DFT results

Q: What does AM05 give for the (112̄0) surface plane of ordered Hg₀.₂Zn₀.₈Se₀.₄Te₀.₆ [R3m] (slab thickness = 6.3 Å) (remark: doubtful: it includes the strain energy of another functional's geometry)?
A: The surface energy per unit area is 0.3 J/m2.

Task: estimate the HSE result for neutral S on the P site in a sheet of AlPSiS (supercell of 48 atoms) (remark: doubtful: the cell's symmetry or starting geometry may have kept it from a lower structure).
Answer: calculated width of the largest electronic gap close to EF 1.948 eV, cell spin magnetic moment 1 Bohr magnetons and largest local magnetic moment (spin contribution) 0.063 Bohr magnetons

Task: estimate the r²SCAN result for Ni incorporated on the Cu sublattice (next to 8 Al and 3 Co) in IrCoCu₂Al₆ [P3m1] (12.5% Ni substitution).
Answer: lattice parameter a 4.088 Å, unit-cell edge length c 10.04 Å, mean dopant-site bond length (CN = 11) 2.565 Å and relative change in volume per atom -0.409 %

Task: estimate the r²SCAN result for the (101) surface plane of Mg₂Sc₂Ir₄B [I4/mmm] (slab thickness = 9.4 Å).
Answer: electronic DOS in a window of about ±0.2 eV centered on the Fermi energy 0.372 states/eV per atom